{"compound": "initially bare cubic TaN(100), then modified (N replaced by O: 7.8 per nm²)", "system": "recoil ejection of O from the surface, 9.367 eV primary knock-on atom O in the topmost position, 2 O–Ta bonds to the slab, directed along the normal toward vacuum, 0.77 nm² cell, 0 K, one simulation", "method": "r2SCAN molecular dynamics", "restoring force on O at 5.24 fs [eV/Å]": 5.87, "restoring force on O at 11.57 fs [eV/Å]": 6.06, "restoring force on O at 20.23 fs [eV/Å]": 2.60, "restoring force on O at 29.6 fs [eV/Å]": 1.59, "restoring force on O at 44.1 fs [eV/Å]": 0.66, "restoring force on O at 60.89 fs [eV/Å]": 0.24}
{"compound": "O-modified Cu(111) (9.1 O nm⁻² added to the bare surface)", "system": "recoil ejection of O from the surface, 6.88 eV primary knock-on atom O in the topmost position, 3 O–Cu bonds to the slab, directed along the normal toward vacuum, 0.66 nm² cell, 0 K, one simulation", "method": "r2SCAN molecular dynamics", "restoring force on O at 6.1 fs [eV/Å]": 4.58, "restoring force on O at 13.59 fs [eV/Å]": 4.86, "restoring force on O at 24.32 fs [eV/Å]": 1.56, "restoring force on O at 35.96 fs [eV/Å]": 0.91, "restoring force on O at 53.2 fs [eV/Å]": 0.38}
{"compound": "chlorinated rutile TiO2(110), with 2.6 terminal Cl and 2.6 bridging Cl per nm²", "system": "recoil ejection of O from the surface, kick along the outward normal to the O atom, which has 2 O-Ti bonds to the surface and lies 1.26 Å below the highest atom, 1.15 nm² cell at 0 K, one trajectory after a recoil of 8.582 eV", "method": "r2SCAN molecular dynamics", "restoring force on O at 5.53 fs [eV/Å]": 6.42, "restoring force on O at 12.59 fs [eV/Å]": 3.34, "restoring force on O at 22.21 fs [eV/Å]": 2.43, "restoring force on O at 33.07 fs [eV/Å]": 1.37, "restoring force on O at 50.27 fs [eV/Å]": 0.47}